a fit to the RPA's screening (on r2SCAN's bands) gives Zn2GeSe4 in I-42m, no. 121 a screening parameter μ of 1.21 Å⁻¹.
a fit to the RPA's screening (on r2SCAN's bands) predicts that YMoN3 in C2/c, no. 15 has a screening parameter μ of 1.35 Å⁻¹.
a fit to the RPA's screening (on r2SCAN's bands) predicts that Cu3AsS4 in Pmn21 has a screening parameter μ of 1.27 Å⁻¹.
a fit to the RPA's screening (on r2SCAN's bands) predicts that wurtzite CdS has a screening parameter μ of 1.22 Å⁻¹.
a fit to the RPA's screening (on r2SCAN's bands) predicts that Sc2(CN2)3 in R-3c, no. 167 has a screening parameter μ of 1.28 Å⁻¹.
a fit to the RPA's screening (on r2SCAN's bands) gives chalcopyrite CuGaS2 in I-42d a screening parameter μ of 1.29 Å⁻¹.
a fit to the RPA's screening (on r2SCAN's bands) gives Ag2CdSiTe3Se in Cm, no. 8 a screening parameter μ of 1.17 Å⁻¹.
a fit to the RPA's screening (on r2SCAN's bands) predicts that In2TeS4 in I4/m, no. 87 has a screening parameter μ of 1.22 Å⁻¹.
a fit to the RPA's screening (on r2SCAN's bands) gives rhombohedral CuScO2 a screening parameter μ of 1.37 Å⁻¹.
a fit to the RPA's screening (on r2SCAN's bands) gives KBO2 in R-3c, no. 167 a screening parameter μ of 1.42 Å⁻¹.
a fit to the RPA's screening (on r2SCAN's bands) gives MgZnTeSe in R3m a screening parameter μ of 1.15 Å⁻¹.
a fit to the RPA's screening (on r2SCAN's bands) predicts that rock-salt GaN in Fm-3m has a screening parameter μ of 1.50 Å⁻¹.
a fit to the RPA's screening (on r2SCAN's bands) predicts that Ca2In2O5 in Pnma has a screening parameter μ of 1.36 Å⁻¹.
a fit to the RPA's screening (on r2SCAN's bands) predicts that CaSi2O5 in Pbam has a screening parameter μ of 1.52 Å⁻¹.
a fit to the RPA's screening (on r2SCAN's bands) predicts that SrInAlTe4 in P4/nbm has a screening parameter μ of 1.12 Å⁻¹.
a fit to the RPA's screening (on r2SCAN's bands) gives SrBiO3 in P21/c, no. 14 a screening parameter μ of 1.28 Å⁻¹.